Simulation summary

Q: What does harmonic transition-state theory on r2SCAN+rVV10//rev-vdW-DF2 give for the reaction Mo(CH2CHCH2)Cp(CO)2* → Mo(CH2CHCH2)(CO)2* + (Cp)* on Mo(321) precovered with 10.8 O per nm² (supercell area of 1.67 nm²) (remark: the same calculation in rev-vdW-DF2 missed its lab check on clean surfaces' barriers; the barrier may be far too high, as the path may not begin at the reactant's lowest pose; the layer rearranges into a higher form than its reference, and a lower one may exist; the path may rise further; any barrier to entering the layer is left out; only an estimate, as no saddle converged; may be too fast, as any rise to the separated fragments isn't counted)?
A: The log10 of the reaction probability per collision from the gas (300 °C, if the layer doesn't block it) is -7.5.

Task: estimate the ωB97X-D3(BJ) result for gaseous Mg(EtCp)F⁺ (doublet, cation of: (ethylcyclopentadienyl)fluoromagnesium).
Answer: zero-point energy 3.848 eV